[r2SCAN] Na3IrB (space group No. 129): volume = 26.3 Å³/atom
[HSE06] Pb2FeOsO6 (space group No. 146): calculated band gap = 1.74 eV
[r²SCAN+rVV10] AgHgAsF6 (space group P312): volume = 14.8 Å³/atom
[r²SCAN+U] Ca2AgNi2V3O12 (space group I41/acd) (remark: the magnetic order is undecided): largest atomic moment = 1.70 μB, magnetisation = 0.00 T, lead of parallel spins over the best other order = -1 meV per magnetic atom
[r2SCAN] BeZrN2 (space group No. 156): formation energy = -1.37 eV/atom
[r2SCAN] Sc3Se2S2 (space group No. 12): volume = 21.3 Å³/atom
[r²SCAN+rVV10] Na2Ca2N (space group No. 166): density = 1.63 g/cm³, energy above competing phases = 10 meV/atom, cohesive energy = 2.85 eV/atom, states at Fermi level = 0.34 per eV per atom
[r2SCAN] ordered AgIn0.5Ga0.5TeSe (space group No. 5): density = 5.76 g/cm³, energy above competing phases = 24 meV/atom, cohesive energy = 3.01 eV/atom